First-principles data

GGA-PBEsol predicts that the (10-10) face of ordered SrNi2Ge0.5Si0.5 [P-3m1, #164] (3.5 Å thick film) (remark: doubtful) has a D(E) averaged from about 0.2 eV below to about 0.2 eV above E_F of 1.033 states/eV per atom.
r²SCAN predicts that a sheet of CoTeBr [Pmmn] (2 layers) has a D(E) averaged from about 0.2 eV below to about 0.2 eV above E_F of 0.296 states/eV per atom, a spin polarisation in the vicinity of the Fermi level of 7.15 % and a maximum local spin moment of 0.357 μ_B.
r2SCAN+SOC gives the (0001) surface of PtCu3 [P63/mmc] (6.3 Å film) a D(E) averaged from about 0.2 eV below to about 0.2 eV above E_F of 0.409 states/eV per atom.
HSE gives the (10-10) surface of ZrNi3Zn2 [P-3m1] (10.8 Å film) a D(E) averaged from about 0.2 eV below to about 0.2 eV above E_F of 0.429 states/eV per atom.
HSE12s predicts that Sn2Se3 [P-3m1, #164] has a D(E) averaged from about 0.2 eV below to about 0.2 eV above E_F of 0.316 states/eV per atom.
HISS gives Mg3Ca [P63/mmc, #194] a D(E) averaged from about 0.2 eV below to about 0.2 eV above E_F of 0.465 states/eV per atom.
r²SCAN gives the (100) face of Cu2RhFe [I-4m2, #119] (7.3 Å thick film) a D(E) averaged from about 0.2 eV below to about 0.2 eV above E_F of 0.582 states/eV per atom, a spin polarisation in the vicinity of the Fermi level of -53.24 % and a maximum local spin moment of 3.427 μ_B.
HSE gives a (100)-oriented film of Ga3Pt2Mg4 (thickness t ≈ 14 Å (ordered-cell indices), Li substitution at the outermost Mg sites) a D(E) averaged from about 0.2 eV below to about 0.2 eV above E_F of 0.333 states/eV per atom.
GGA-PBEsol predicts that the (10-10) face of Y2SiSe [R-3m, #166] (3.5 Å thick film) has a D(E) averaged from about 0.2 eV below to about 0.2 eV above E_F of 0.864 states/eV per atom.
HSE gives the (110) face of AuMgBa2 [P4/mmm, #123] (11.4 Å thick film) a D(E) averaged from about 0.2 eV below to about 0.2 eV above E_F of 0.855 states/eV per atom.
HISS+SOC gives the (110) face of MoV [Pm-3m, #221] (8.6 Å thick film) a D(E) averaged from about 0.2 eV below to about 0.2 eV above E_F of 0.538 states/eV per atom.
GGA-PBEsol predicts that a (110) film of FeSi (about 14 Å thick, with Os for the outermost Fe) has a D(E) averaged from about 0.2 eV below to about 0.2 eV above E_F of 0.389 states/eV per atom.
GGA-PBEsol predicts that the (10-10) face of MgZn2-type Cd2Ca (10.3 Å thick film) has a D(E) averaged from about 0.2 eV below to about 0.2 eV above E_F of 0.630 states/eV per atom.
r2SCAN+SOC gives the (100) surface of Hf5TiN5 [C2/m] (9.4 Å film) a D(E) averaged from about 0.2 eV below to about 0.2 eV above E_F of 0.444 states/eV per atom.
HISS gives the (10-10) face of Sn3Pd2RuMg3 [P-62m, #189] (6.6 Å thick film) a D(E) averaged from about 0.2 eV below to about 0.2 eV above E_F of 0.429 states/eV per atom.
MS-B86bl gives the (100) face of NiPdCaP2 [I-4m2, #119] (8.0 Å thick film) a D(E) averaged from about 0.2 eV below to about 0.2 eV above E_F of 0.409 states/eV per atom.
GGA-PBEsol predicts that the (11-20) surface of CrRh3 [P-6m2] (8.0 Å film) has a D(E) averaged from about 0.2 eV below to about 0.2 eV above E_F of 1.337 states/eV per atom.
HSE gives AlGaBa [P-6m2, #187] a D(E) averaged from about 0.2 eV below to about 0.2 eV above E_F of 0.470 states/eV per atom and a mean Fermi velocity ⟨v_F⟩ of 3.990 10⁵ m/s.
GGA-PBEsol predicts that the (110) face of SnCu8 [I4/mmm, #139] (11.0 Å thick film) has a D(E) averaged from about 0.2 eV below to about 0.2 eV above E_F of 0.336 states/eV per atom.
DFT-LDA gives Mo3V [Immm, #71] a D(E) averaged from about 0.2 eV below to about 0.2 eV above E_F of 0.510 states/eV per atom and a mean Fermi velocity ⟨v_F⟩ of 6.866 10⁵ m/s.
optB86b-vdW predicts that the (110) surface of TaPt [P4/mmm] (17.8 Å film) has a D(E) averaged from about 0.2 eV below to about 0.2 eV above E_F of 0.717 states/eV per atom.
WC predicts that the (001) surface of NbMoSi [Pnma] (16.1 Å film) has a D(E) averaged from about 0.2 eV below to about 0.2 eV above E_F of 0.812 states/eV per atom.
r²SCAN predicts that the (110) face of Pt5MoV4 [P4/mmm, #123] (3.8 Å thick film) has a D(E) averaged from about 0.2 eV below to about 0.2 eV above E_F of 1.105 states/eV per atom.
r²SCAN gives the (001) face of FeLa3C3 [Cmcm, #63] (8.2 Å thick film) a D(E) averaged from about 0.2 eV below to about 0.2 eV above E_F of 0.511 states/eV per atom, a spin polarisation in the vicinity of the Fermi level of 6.11 % and a maximum local spin moment of 1.619 μ_B.
HLE17 gives Nb2ZrTe6 [C2/m, #12] a D(E) averaged from about 0.2 eV below to about 0.2 eV above E_F of 0.613 states/eV per atom.
HSE12s predicts that the (010) surface of HfZrW2C4 [C2/m] (7.9 Å film) has a D(E) averaged from about 0.2 eV below to about 0.2 eV above E_F of 0.322 states/eV per atom.
MS1 predicts that the (110) face of AlCo2Mo [P4/mmm, #123] (3.8 Å thick film) has a D(E) averaged from about 0.2 eV below to about 0.2 eV above E_F of 1.187 states/eV per atom.
GGA-PBEsol gives the (10-10) face of Ru3Sc3BP2 [P-62m, #189] (16.9 Å thick film) a D(E) averaged from about 0.2 eV below to about 0.2 eV above E_F of 0.386 states/eV per atom.
HSE predicts that the (11-20) surface of Ru3CuAl2 [P-3m1] (6.3 Å film) has a D(E) averaged from about 0.2 eV below to about 0.2 eV above E_F of 0.737 states/eV per atom.
GGA-PBEsol predicts that a (101) film of Nb2Co (about 10 Å thick, with Mn for the outermost Co) has a D(E) averaged from about 0.2 eV below to about 0.2 eV above E_F of 1.287 states/eV per atom.
r2SCAN+rVV10 predicts that the (001) face of Cu8Co [I4/mmm, #139] (7.1 Å thick film) has a D(E) averaged from about 0.2 eV below to about 0.2 eV above E_F of 0.391 states/eV per atom, a spin polarisation in the vicinity of the Fermi level of -8.52 % and a maximum local spin moment of 1.958 μ_B.
r2SCAN+SOC gives the (11-20) face of SnInSb [R3m, #160] (4.2 Å thick film) (remark: doubtful) a D(E) averaged from about 0.2 eV below to about 0.2 eV above E_F of 0.407 states/eV per atom.